Computed values

r2SCAN predicts that CdZnS2 (R3m) (-1.6% uniaxial strain along [0001]) has a lattice constant a of 3.988 Å, a lattice constant c of 19.40 Å, a density of 4.511 g/cm³, a mean distance to the nearest neighbour of 2.378 Å, a shortest distance from Zn to its first shell of neighbours of 2.309 Å and a longest distance from Zn to its first shell of neighbours of 2.398 Å.

r2SCAN gives TaNb₂Cr₂Mo (Cmmm, orthorhombic) (biaxial ε∥ = -1.2%, (010) plane) a lattice constant a of 3.132 Å, a lattice constant b of 4.619 Å, a lattice constant c of 12.65 Å, a density of 10.29 g/cm³, a mean distance to the nearest neighbour of 2.592 Å and a shortest distance from Ta to its first shell of neighbours of 2.574 Å.